Computed values

DFT (PBEsol) run on SnGeTe2 (space group C2/m), R-3m order finished: density = 6.537 g/cm³, mean distance to the nearest neighbour = 3.013 Å
rev-vdW-DF2 run on AlB3N2As2 (space group Pmm2) finished: density = 3.611 g/cm³, mean distance to the nearest neighbour = 1.633 Å, lattice constant a = 3.162 Å, lattice constant b = 6.274 Å, lattice constant c = 5.499 Å, mean distance from the As site to its first shell of neighbours = 1.989 Å